[BEEF-vdW] Ba2 Ir1 O6 Zn1 [Fm-3m, cubic], Cl at the O position (ClO), 1 in 18 (remark: not the ground state; doubtful: it includes the strain energy of another functional's geometry): substitution energy E_sub = 1.53 eV
[r2SCAN+SOC] SnSi3Ge4 [Fmm2], Bi substituting for Sn, 1 in 4: substitution energy E_sub = 1.24 eV
[revTPSS] Mn2 Nb3 Ru1 [P4/mmm, tetragonal], Hf at the Nb position (HfNb) (next to 8 Mn and 6 Nb), 1 in 12 (remark: doubtful: it includes the strain energy of another functional's geometry): substitution energy E_sub = -0.61 eV
[TM] Nb2AsP [C2], Ti substituting for Nb (site 3 of 5), 1 in 16 (remark: doubtful: it includes the strain energy of another functional's geometry): substitution energy E_sub = 0.06 eV
[LDA] Al3 As8 Ga5 [P-4m2, tetragonal], Bi at the As position (BiAs) (next to 1 Al and 3 Ga), 1 in 32 (remark: doubtful: it includes the strain energy of another functional's geometry): substitution energy E_sub = 1.14 eV
[PET-MAD-S 1.6 (machine-learned potential)] Mo1 Si8 V1 W2 [P4/mmm, tetragonal], Sb at the Si position (Sb_Si) (next to 5 Si, 4 V and 1 W), 1 in 32: substitution energy E_sub = 2.25 eV
[MACE-MPA-0 (machine-learned potential)] Ca2 Ni3 Rh1 Sb4 [C222, orthorhombic], Pd at the Ni position (PdNi) (4-fold site), 1 in 9: substitution energy E_sub = -0.79 eV
[HSE06] zircon-type LuVO4 [I41/amd], S substituting for O, 1 in 24: substitution energy E_sub = 4.00 eV